ωB97M-V/SMD//B3LYP-D4 run on aqueous Sc–O cleavage intermediate of Sc(OH)2(H2O)-OSc(OH)2(H2O) (cluster model for Sc2O3) with HF as the attacking reagent, 3 further explicit waters, etchant at 1 mol/L, a path on which the metal first binds the new group; at this point: with the bond whole and a new group other than water on the metal finished: WBI(Sc–O_leaving) = 0.50, IAO net charge q(Sc) of the central atom = 1.38 e, intrinsic atomic orbital (IAO) charge of the departing oxygen = -0.84 e, Wiberg bond index of the newly formed Sc–F bond = 0.61
ωB97M-V/SMD//B3LYP-D4 run on the third transition state in the aqueous cleavage of the Sc-O bond of Sc(OH)2(H2O)-OSi(OH)3 (a cluster model of a silicate of Sc) by HCl, 3 further explicit waters, etchant at 1 mol/L, its parts already together, a path on which the metal first binds the new group; at this point: Sc-O breaks finished: WBI(Sc–O_leaving) = 0.06, IAO net charge q(Sc) of the central atom = 1.28 e, intrinsic atomic orbital (IAO) charge of the departing oxygen = -0.88 e